When the (110) facet of vanadium niobium carbide (VNbC₂) (space group #123) (4.4 Å thick film) is calculated with DFT-PBEsol, the calculated bandgap energy is 0.0 eV.

When NaAlSSe (space group R3m) is calculated with DFT (LDA), the calculated bandgap energy is 1.6 eV.